Simulation summary

Au2CoTa in P4mm / r2SCAN / mean Ta Bader volume 13.8 Å³ / mean Co Bader volume 12.5 Å³ / mean Au Bader volume 18.8 Å³
AmFe2Ra3O9 in P-3m1 / r²SCAN+U / mean Ra Bader volume 23.9 Å³ / mean Fe Bader volume 8.0 Å³ / mean Am Bader volume 13.3 Å³ / mean O Bader volume 12.8 Å³
PrLaCs2Se4 in P2/m / r²SCAN+rVV10 / mean Cs Bader volume 38.8 Å³ / mean La Bader volume 22.5 Å³ / mean Pr Bader volume 21.2 Å³ / mean Se Bader volume 40.2 Å³
Sn2Ga2Y5 in Cmce / r2SCAN / mean Y Bader volume 18.1 Å³ / mean Ga Bader volume 33.4 Å³ / mean Sn Bader volume 42.5 Å³
Cs3Rb3MnCl8 in R-3m / r²SCAN+U+rVV10 / mean Cs Bader volume 38.3 Å³ / mean Rb Bader volume 28.3 Å³ / mean Mn Bader volume 11.9 Å³ / mean Cl Bader volume 35.8 Å³
SnZn3Sc2 in Fmmm / r2SCAN / mean Sc Bader volume 12.4 Å³ / mean Zn Bader volume 19.2 Å³ / mean Sn Bader volume 28.5 Å³
ZnMg5Ca6 in Cmmm / r2SCAN / mean Ca Bader volume 17.9 Å³ / mean Mg Bader volume 42.1 Å³ / mean Zn Bader volume 43.2 Å³
PtCu2Se4 in Imma / r2SCAN / mean Cu Bader volume 13.4 Å³ / mean Pt Bader volume 17.5 Å³ / mean Se Bader volume 23.8 Å³
MnCoB2 in Pmc21 / r2SCAN / mean Mn Bader volume 8.5 Å³ / mean Co Bader volume 9.2 Å³ / mean B Bader volume 7.2 Å³
Bi5Ca8Sb in I-4 / r²SCAN+rVV10 / mean Ca Bader volume 15.7 Å³ / mean Bi Bader volume 52.2 Å³ / mean Sb Bader volume 50.9 Å³
C12H12Cl2N2O3 in P-1 / r²SCAN+rVV10 / mean C Bader volume 9.1 Å³ / mean H Bader volume 6.0 Å³ / mean O Bader volume 15.5 Å³ / mean N Bader volume 12.1 Å³ / mean Cl Bader volume 29.2 Å³
chromium aluminum carbide in R3m / r2SCAN / mean Cr Bader volume 11.2 Å³ / mean Al Bader volume 13.2 Å³ / mean C Bader volume 9.4 Å³
RuCrNb6 in I4/mmm / r2SCAN / mean Nb Bader volume 16.4 Å³ / mean Cr Bader volume 14.1 Å³ / mean Ru Bader volume 20.2 Å³
Pd13Y3B2 in P6/mmm / r2SCAN / mean Y Bader volume 15.7 Å³ / mean Pd Bader volume 18.2 Å³ / mean B Bader volume 7.0 Å³
W3Te2Se2S2 in P3m1 / r²SCAN+rVV10 / mean W Bader volume 14.6 Å³ / mean Te Bader volume 28.8 Å³ / mean Se Bader volume 25.6 Å³ / mean S Bader volume 22.3 Å³
CoLaGe in P4/nmm / r2SCAN / mean La Bader volume 24.9 Å³ / mean Co Bader volume 14.1 Å³ / mean Ge Bader volume 24.5 Å³
Co7U3B2 in P6_3/mmc / r2SCAN / mean U Bader volume 17.9 Å³ / mean Co Bader volume 11.2 Å³ / mean B Bader volume 7.3 Å³
Pa9CeO20 in P-1 / r2SCAN / mean Ce Bader volume 16.8 Å³ / mean Pa Bader volume 16.3 Å³ / mean O Bader volume 12.4 Å³
Ca2Mg3Au2 in C2/m / r2SCAN / mean Ca Bader volume 15.7 Å³ / mean Mg Bader volume 13.2 Å³ / mean Au Bader volume 47.7 Å³
Ag2Ca6P in P2_1/c / r2SCAN / mean Ca Bader volume 20.9 Å³ / mean Ag Bader volume 62.9 Å³ / mean P Bader volume 40.0 Å³
AlZrSc2 in I4/mmm / r2SCAN / mean Sc Bader volume 14.3 Å³ / mean Zr Bader volume 27.8 Å³ / mean Al Bader volume 29.4 Å³
RuCo3La8 in Cm / r2SCAN / mean La Bader volume 35.6 Å³ / mean Co Bader volume 26.3 Å³ / mean Ru Bader volume 31.8 Å³
BiSrAs in Cmcm / r²SCAN+rVV10 / mean Sr Bader volume 20.2 Å³ / mean Bi Bader volume 37.8 Å³ / mean As Bader volume 32.1 Å³
Al2ZnCuIr2Zr3 in Amm2 / r2SCAN / mean Zr Bader volume 13.5 Å³ / mean Ir Bader volume 27.3 Å³ / mean Cu Bader volume 21.5 Å³ / mean Zn Bader volume 15.4 Å³ / mean Al Bader volume 10.1 Å³
Al3FeSi2 in I4cm / r2SCAN / mean Fe Bader volume 22.0 Å³ / mean Al Bader volume 8.2 Å³ / mean Si Bader volume 19.5 Å³
Tl2BrF3 in C2/m / r²SCAN+rVV10 / mean Tl Bader volume 23.9 Å³ / mean Br Bader volume 37.3 Å³ / mean F Bader volume 14.4 Å³
Li3TaO4 in P2/c / r2SCAN / mean Li Bader volume 3.0 Å³ / mean Ta Bader volume 8.9 Å³ / mean O Bader volume 14.2 Å³
ZnAu2Ag2Cu in Pmc2_1 / r2SCAN / mean Cu Bader volume 12.1 Å³ / mean Ag Bader volume 16.1 Å³ / mean Au Bader volume 19.4 Å³ / mean Zn Bader volume 11.9 Å³
C14H16MnN2O6 in P2_1/c / r²SCAN+rVV10 / mean N Bader volume 13.1 Å³ / mean H Bader volume 5.2 Å³ / mean Mn Bader volume 10.0 Å³ / mean C Bader volume 8.8 Å³ / mean O Bader volume 16.3 Å³
SbKrF7 in P2_1/c / r²SCAN+rVV10 / mean Sb Bader volume 8.3 Å³ / mean Kr Bader volume 22.8 Å³ / mean F Bader volume 15.5 Å³
Na2RaP2 in I4/mmm / r²SCAN+rVV10 / mean Na Bader volume 9.9 Å³ / mean Ra Bader volume 33.0 Å³ / mean P Bader volume 36.9 Å³
SrLaPt8B2 in P6/mmm / r2SCAN / mean Sr Bader volume 17.5 Å³ / mean La Bader volume 18.8 Å³ / mean Pt Bader volume 19.1 Å³ / mean B Bader volume 6.3 Å³